DFT results

[HSE06 ΔSCF on r2SCAN geometries] low-density amorphous structure of InGaZnO4 at 5.53 grams per cubic centimetre, O atom (of a hydroxyl; neighbours Ga at 1.92 Å (which has 5 O), Zn at 2.09 Å (4 O), Zn at 2.13 Å (4 O); H at 0.979 Å; 0.98 Å from the defect) at interstitial H (charge +1; as a hydroxyl; nearest metals Zn at 2.4 Å, Zn at 2.4 Å, Zn at 2.4 Å, Ga at 2.4 Å and In at 2.7 Å) (remark: a learned potential made the glass; without the cell's charged background, about 0.2 eV higher per unit of positive charge): ΔBE(O 1s) relative to the O mean in the defect-free film = 1.75 eV